compound, space group, system, method, remark, result
ordered Rb2S0.5Se0.5, No. 123, "(101) slab, 18.0 Å thick film", DFT-PBEsol, -, electron affinity (EA) 1.19 eV
ordered PdGa0.25Al0.75, No. 146, "neutral Ga antisite on the Pd site (13-fold site), calculated in a cell of 32 atoms", DFT (r2SCAN), -, average outward displacement of the defect's nearest neighbors 0.029 Å; greatest distance moved by any host atom 0.131 Å
Cu4YAs2, No. 136, "(100) slab, 11.0 Å thick film", DFT (r2SCAN), -, surface energy σ 1.06 J/m2
CaMoSiO5, C2/c, "neutral Ca vacancy, 32-atom cell", DFT (LDA), "doubtful: the moment doesn't fit the electron count, so bands are partly filled on this k-mesh", cell spin magnetic moment 3.87 μ_B; largest atomic spin magnetic moment 0.949 μ_B
SrPo, Fm-3m, "(001) surface, 13.5 Å film", v2-sregTM, -, theoretical smallest direct gap 1.864 eV
Ga3AlIn6P10, No. 5, -, SevenNet-0 (machine-learned potential), -, bulk elastic modulus 63 GPa
GaZn2Ag, No. 123, "(110) slab, 9.6 Å thick film", DFT-PBEsol, -, surface energy σ 0.54 J/m2
Ni5Ir, No. 189, -, MACE-MPA-0 (machine-learned potential), without LO-TO splitting, maximum zone-center phonon frequency (no LO-TO splitting) 259 cm-1
ordered Sn0.5Ge0.5, No. 8, "Bi substitutional on Ge (next to 2 Ge and 2 Sn), on 1 of 18 sublattice sites", DFT-PBEsol, -, "near-Fermi-level density of states (DOS, window half-width ≈ 0.4 eV) 0.157 states/eV per atom"
Sc4N2Se3, No. 12, "(010) slab, 5.5 Å thick film", DFT (LDA), -, ionization potential (IP) 4.45 eV
Al3ZnTi2, No. 194, -, hybrid DFT (HSE06), -, "near-Fermi-level density of states (DOS, window half-width ≈ 0.4 eV) 0.450 states/eV per atom"
Al6PtRh5, No. 12, "Cd substitutional on Al (next to 6 Al, 2 Pt and 6 Rh), on 1 of 18 sublattice sites", r²SCAN+SOC, -, "near-Fermi-level density of states (DOS, window half-width ≈ 0.4 eV) 0.319 states/eV per atom"
CrTa2, No. 139, "(001) slab, 4.8 Å thick film", DFT (r2SCAN), doubtful, work function 3.72 eV
CrKSeTe, No. 160, "(11-20) slab, 3.9 Å thick film", hybrid DFT (HSE06), -, net spin moment 0.75 μB/atom
AuNbTa, No. 129, -, PBEsol+DMFT, -, theoretical band-gap energy 0.00 eV
SnRh8, No. 139, "(110) slab, 11.5 Å thick film", optPBE-vdW, -, work function 5.17 eV
Hg2Cd3S3Se2, No. 5, "(100) slab, 18.8 Å thick film", PET-MAD-S 1.6 (machine-learned potential), -, surface energy σ 0.52 J/m2
PdTi, No. 11, "(010) slab, 11.3 Å thick film", hybrid DFT (HSE06), doubtful: it includes the strain energy of another functional's geometry, surface energy σ 1.92 J/m2
wurtzite BP, No. 186, "Cr substitutional on B, on 1 of 36 sublattice sites", DFT-PBEsol, -, substitutional energy 4.06 eV
SnCu2S3, No. 36, "(100) slab, 11.4 Å thick film", MS1, doubtful: it includes the strain energy of another functional's geometry, surface energy σ 0.17 J/m2
Fe3MnSi8, No. 123, -, DFT-PBEsol, -, "near-Fermi-level density of states (DOS, window half-width ≈ 0.4 eV) 0.462 states/eV per atom; electron spin polarization in an energy window around EF -6.28 %; largest atomic spin magnetic moment 0.264 μ_B"
CoCs3Cl5, No. 140, "neutral Cu at an interstitial site, calculated in a cell of 36 atoms", hybrid DFT (HSE06), -, theoretical ε(lowest unoccupied) − ε(highest occupied) 1.062 eV; cell spin magnetic moment 11 μ_B; largest atomic spin magnetic moment 2.644 μ_B
Sc2CoGa, Fm-3m, "neutral Co vacancy, 32-atom cell, from the pure elements", DFT (r2SCAN), not the ground state, formation energy 0.94 eV
Ca2AgIn, Fm-3m, "Pt substituting for Ag, 1 in 8", vdW-DF-cx, doubtful: it includes the strain energy of another functional's geometry, substitutional energy -0.81 eV